tetragonal LaAu2Zn4 (P4_2/mnm, tetragonal) | r2SCAN meta-GGA | states at the Fermi level per eV per atom of its element (La 5d): 0.78 | states at the Fermi level per eV per atom of its element (La 4f): 0.070 | states at the Fermi level per eV per atom of its element (Au 5d): 0.043 | states at the Fermi level per eV per atom of its element (Zn 3d): 0.005